| Formula | System | Method | Remark | Co 2p3/2 core-level binding energy relative to EF (calibrated against one experimental peak) [eV] |
|---|---|---|---|---|
| clean Al(111) | Co atom (in C11H10Co2O5; bonded to 5 C, and to Al of the surface) of the adsorbed product of the step CCTBA → CO* + C11H10Co2O5* (CCTBA dissociates at its Co-C bond), coverage 0.91 per nm² | RPBE ΔSCF on r2SCAN+rVV10 geometries | its lab check passed, but had no case like this; its calibration, in a metal, may not carry over; the product may have lower forms; less sure for a transition metal in a compound | 780.41 |
| bare Co(0001) | surface Co atom (bonded to 9 Co, and to C of the adsorbate; level with the adsorbate-free surface's top heavy atom) beside intact adsorbed RuCp2, coverage 1.19 per nm² | PBEsol ΔSCF on r2SCAN+rVV10 geometries | its lab check passed, but had no case like this; partly dissociated, with a bond stretched by over 18%; its calibration, in a metal, may not carry over; at best metastable, as a reacted form is lower; about the mean of a spin-split line | 778.15 |